r2SCAN+rVV10 gives WF6* on diamond(100)-2×1 with singly H-terminated dimer atoms (molecularly adsorbed at 0.99 per nm²) (remark: the gap nearly closes, so it's sensitive to the cell and method) a closest nonbonded contact between adsorbate W and surface H of 3.29 angstrom and a largest change in W-F bond length on adsorption of 0.011 angstrom.